1. MgCa26O27 (No. 225), temperature: 300, doping: 20: r²SCAN Nv*K* for holes (p = 10²⁰ cm⁻³, T = 300 K) 3.8, power factor S²σ at optimal hole doping at 300 K for a relaxation time of 10 fs 20.3 μW/(cm K²), best-axis power factor S²σ at optimal hole doping at 300 K for a relaxation time of 10 fs 20.3 μW/(cm K²), p-type PF_best/PF_worst at 300 K and the optimal doping for the best axis 1.0